α-cristobalite SiO2(101) with 4.9 single silanols per nm², reaction O-Sb(OEt)2* + Te(SiMe3)2 → O-Sb(OEt)(Te(SiMe3))* + SiMe3(OEt) (ligand swap with a co-reactant; following O-H* + Sb(OEt)3 → O-Sb(OEt)2* + EtOH; the grafted Sb is bonded to one O of the surface), 1.63 nm² cell by RPBE//r2SCAN+rVV10 (remark: not checked against measurements; includes a rearrangement after desorption) → maximum uphill energy along the full pathway through desorption, from any state to any later one 1.68 eV